{"formula": "P42/nmc HfO2(100) on top of Fd-3m Gd2Sn2O7(110), lattice match 2", "xc": "r2SCAN+rVV10 with HSE06 band edges", "remark": "4f levels left out", "valence-band offset (HfO2 minus Gd2Sn2O7) [eV]": 0.289, "conduction-band offset (HfO2 minus Gd2Sn2O7) [eV]": 2.04}
{"formula": "Fm-3m CaS(100) on top of Fd-3m Ge(100), lattice match 2", "xc": "r2SCAN+rVV10 with HSE06 band edges", "valence-band offset (CaS minus Ge) [eV]": -2.31, "conduction-band offset (CaS minus Ge) [eV]": 0.411}
{"formula": "bilayer with InOBr on top of HfSe2", "xc": "r2SCAN+rVV10", "interlayer binding energy per unit area [meV/Å^2]": 10.9, "interlayer distance [Å]": 3.45, "interfacial dipole shift [eV]": -0.0356}
{"formula": "1L MoSSe (Se side down)/Ir(100) interface", "xc": "r2SCAN+rVV10 with HSE06 band edges", "remark": "this method failed a lab check: a barrier's change between two contacts, against spectra", "electron Schottky barrier [eV]": 0.974, "hole Schottky barrier [eV]": 0.973}